At the HSE06 hybrid DFT level, C on Al's site in amorphous Al2O3 (mean over sites) (remark: this method missed its lab check; a learned potential made the glass; only 3 of 6 sites gave a value) shows an unrelaxed charge transition level from E_VBM, -1 → 0 in the -1 geometry of 0.43 eV and an E_C − E_t, vertical transition -1 → 0 of 4.99 eV.
According to HSE06 hybrid DFT, W on Si's site in amorphous Si2N2O (mean over sites) (remark: this method missed its lab check in oxides; a learned potential made the glass) has an unrelaxed charge transition level from E_VBM, +2 → +1 in the +2 geometry of 1.38 eV, an E_C − E_t, vertical transition +2 → +1 of 3.31 eV, an unrelaxed charge transition level from E_VBM, +1 → 0 in the +1 geometry of 2.72 eV, an E_C − E_t, vertical transition +1 → 0 of 1.96 eV, an unrelaxed charge transition level from E_VBM, 0 → +1 in the 0 geometry of 0.91 eV and an E_C − E_t, vertical transition 0 → +1 of 3.78 eV.
According to HSE06 hybrid DFT, an interstitial Ag atom (Ag_{i}) in O66.67Hf33.33 glass (average over sites) (remark: this method missed its lab check; a learned potential made the glass; often inside a band) has an unrelaxed charge transition level from E_VBM, +1 → +2 in the +1 geometry of -0.20 eV and an E_C − E_t, vertical transition +1 → +2 of 5.80 eV.
According to HSE06 hybrid DFT, an O vacancy (V_{O}) in O66.67Si33.33 glass (average over sites) (remark: this method missed its lab check; a learned potential made the glass; HSE06 spreads holes too much in silica) has an unrelaxed charge transition level from E_VBM, +2 → +1 in the +2 geometry of 5.77 eV, an E_C − E_t, vertical transition +2 → +1 of 1.72 eV, an unrelaxed charge transition level from E_VBM, +1 → 0 in the +1 geometry of 5.18 eV, an E_C − E_t, vertical transition +1 → 0 of 2.31 eV, an unrelaxed charge transition level from E_VBM, -1 → 0 in the -1 geometry of 5.34 eV and an E_C − E_t, vertical transition -1 → 0 of 2.15 eV.